## WCl5 on the bare RuAl(110) surface, molecular adsorption, coverage 1.00 nm⁻²
r²SCAN+rVV10 results
remark: at best metastable, as a reacted form is lower in r2SCAN+rVV10
shortest W-Al bond length between adsorbate and surface: 2.56 Å
shortest Cl-Ru bond length between adsorbate and surface: 2.37 Å
largest change in W–Cl bond distance upon adsorption: 0.197 Å